L10 MnNi (space group P4/mmm)
functional: DFT (LDA)
net spin moment: 0.00 μ_B/atom

intermetallic PtCd<sub>2</sub> (space group Fm-3m, no. 225)
functional: PET-MAD-S 1.6 (machine-learned potential)
remark: without LO-TO splitting
highest phonon wavenumber at q = 0 (without LO–TO splitting): 136 1/cm